Calculated properties

According to RPBE//rev-vdW-DF2, Al(C2H5)2 adsorbed on Al/Ir-terminated IrAl(110) (remark: the same calculation in rev-vdW-DF2 missed its lab check) has a formation energy referenced to solid Al and gas-phase CH4 and H2 of 2.18 eV. According to harmonic transition-state theory on rev-vdW-DF2, CH3CHCH(a) → CH2CHCH(a) + H(a) on the Al-terminated (100) face of RuAl (remark: this method missed its lab check on barriers) has a 200 °C forward rate constant, log10(k/s⁻¹) of -1.4, a 300 °C forward rate constant, log10(k/s⁻¹) of 0.8, a 400 °C forward rate constant, log10(k/s⁻¹) of 2.4 and a log10 of the reverse rate coefficient in s⁻¹ per surface site at 300 °C, for unit coverages of the reacting species of 2.4.